Calculated properties

r2SCAN+U predicts that triclinic MgFeP2O7 [P-1] has an RMS atomic displacement (Mg, a axis, 298 K) of 0.079 Å, a square root of the b-axis mean-square displacement of Mg at 298 K of 0.094 Å, an rms vibrational amplitude of magnesium in the c direction at 298 K of 0.091 Å, an RMS atomic displacement (Fe, a axis, 298 K) of 0.075 Å, a square root of the b-axis mean-square displacement of Fe at 298 K of 0.087 Å and an rms vibrational amplitude of iron in the c direction at 298 K of 0.092 Å.